First-principles data

Task: estimate the HSE06 result for N on O's site with added H near the interface of amorphous SiO2 on amorphous InGaZnO4 (model 2) (1.5 Å into the amorphous InGaZnO4 from interface 1) (remark: one site in one model; a metastable level; the glass itself may hold the carrier; the passivant doesn't stay bonded at the defect; includes a wider rearrangement of the stack; an unsure charge correction; its depth differs with its charge; this method missed its lab check).
Answer: Fermi level above the amorphous InGaZnO4 VBM at which charge states +3 and +2 have equal formation energy 1.98 eV and Fermi level above the amorphous InGaZnO4 VBM at which charge states +2 and +1 have equal formation energy 1.95 eV